{"compound": "initially bare Si0.5Ge0.5(100), with buckled dimers (p(2×2)), after adsorbing 8.2 F per nm²", "system": "removal of one surface atom as SiF3(g), 1.23 nm² cell", "method": "RPBE//r2SCAN+rVV10", "remark": "not checked against measurements; a rebuilt layer, which a real surface needn't reach; an upper bound; one random arrangement of the alloy", "lowest-energy removal cost among the sites examined, any ligands taken off the surface [eV]": 2.39}
{"compound": "initially bare Al(110), after adsorbing 6.7 F per nm²", "system": "removal of one surface atom as AlF(g), 0.90 nm² cell", "method": "RPBE//r2SCAN+rVV10", "remark": "not checked against measurements; a rebuilt layer, which a real surface needn't reach; an upper bound", "lowest-energy removal cost among the sites examined, any ligands taken off the surface [eV]": 1.72}
{"compound": "initially bare Si(100), with buckled dimers (p(2×2)), after adsorbing 13.5 Br per nm²", "system": "removal of one surface atom as SiBr2(g), 1.18 nm² cell", "method": "HSE06//r2SCAN+rVV10", "remark": "not checked against measurements; a rebuilt layer, which a real surface needn't reach; an upper bound", "lowest-energy removal cost among the sites examined, any ligands taken off the surface [eV]": 1.03}
{"compound": "initially bare monoclinic HfO2(-111), after replacing 6.9 O per nm² by 2 F each", "system": "removal of one surface atom as HfF4(g), 1.31 nm² cell", "method": "r2SCAN+rVV10", "remark": "not checked against measurements; an upper bound", "lowest-energy removal cost among the sites examined, any ligands taken off the surface [eV]": 4.85}